DFT results

PET-MAD-S 1.6 (machine-learned potential) run on AuGaTe2 [P3m1], (11-20) surface, 4.4 Å film finished: surface energy = 0.09 J/m²
PET-MAD-S 1.6 (machine-learned potential) run on GeSe2 (1 1 0) [I-42d], 15.0-Å-thick slab finished: surface energy = 0.48 J/m²
r2SCAN run on Ge3Si2C (1 0 0) [Imm2], 5.5-Å-thick slab finished: surface energy = 1.30 J/m²
revPBE run on Ag [Fm-3m], (001) surface, 6.2 Å film finished: surface energy = 0.69 J/m²; vs expt.: Ag (Fm-3m): mean surface energy 1.14 J/m²